Simulation summary

r2SCAN run on AlB₃N₃P in P3m1 finished: D(E) averaged from about 0.2 eV below to about 0.2 eV above E_F = 0.089 states/eV per atom
LDA run on VSnS2Se2 in P3m1, +1.6% biaxial strain in the (0001) plane, other dimensions held finished: D(E) averaged from about 0.2 eV below to about 0.2 eV above E_F = 0.500 states/eV per atom, spin polarisation near the Fermi level = 85.29 %, largest on-site spin moment = 1.471 μ_B
SCAN run on SbVTe₄ in P-6m2 finished: D(E) averaged from about 0.2 eV below to about 0.2 eV above E_F = 0.375 states/eV per atom, spin polarisation near the Fermi level = 20.12 %, largest on-site spin moment = 1.354 μ_B
PBE run on Sc4GeAlC2 in P-6m2, -1.5% uniaxial strain along [0001] finished: D(E) averaged from about 0.2 eV below to about 0.2 eV above E_F = 0.421 states/eV per atom, elastic strain energy = 2.575 meV atom⁻¹, uniaxial stress (tension positive) = -2.924 GPa
TPSS run on PtAgCuAl in Pmmm, +0.5% uniaxial strain along [010] finished: D(E) averaged from about 0.2 eV below to about 0.2 eV above E_F = 0.362 states/eV per atom, Fermi velocity averaged over the Fermi surface = 7.308 10⁵ m/s
PBEsol run on Mo2As2O in R-3m, +1.5% uniaxial strain along [0001] finished: D(E) averaged from about 0.2 eV below to about 0.2 eV above E_F = 0.711 states/eV per atom, elastic strain energy = 2.316 meV atom⁻¹, uniaxial stress (tension positive) = 2.536 GPa
WC run on ZrCrN₂ in P-3m1, with the lattice vectors of ZrMoN₂ finished: D(E) averaged from about 0.2 eV below to about 0.2 eV above E_F = 0.474 states/eV per atom, Fermi velocity averaged over the Fermi surface = 2.454 10⁵ m/s, spin polarisation near the Fermi level = 44.45 %, largest on-site spin moment = 2.250 μ_B
RPBE run on Co₃Pd in P-6m2 finished: D(E) averaged from about 0.2 eV below to about 0.2 eV above E_F = 1.009 states/eV per atom, Fermi velocity averaged over the Fermi surface = 2.910 10⁵ m/s, spin polarisation near the Fermi level = -69.67 %, largest on-site spin moment = 1.852 μ_B
PBE run on VB₂ in P6/mmm, with the lattice vectors of NbB₂ finished: D(E) averaged from about 0.2 eV below to about 0.2 eV above E_F = 0.585 states/eV per atom, Fermi velocity averaged over the Fermi surface = 3.792 10⁵ m/s
PBE+D3(BJ) run on hcp Zn finished: D(E) averaged from about 0.2 eV below to about 0.2 eV above E_F = 0.182 states/eV per atom, Fermi velocity averaged over the Fermi surface = 14.36 10⁵ m/s
PBE run on Ag₄CuNiSn₂ in Pmm2 finished: D(E) averaged from about 0.2 eV below to about 0.2 eV above E_F = 0.353 states/eV per atom
PBE run on B2 ScAg in Pm-3m finished: D(E) averaged from about 0.2 eV below to about 0.2 eV above E_F = 0.861 states/eV per atom, Fermi velocity averaged over the Fermi surface = 4.309 10⁵ m/s, Voigt–Reuss–Hill shear modulus = 33.66 GPa, VRH Young's modulus = 88.75 GPa, c11 = 111.0 GPa, c12 = 66.50 GPa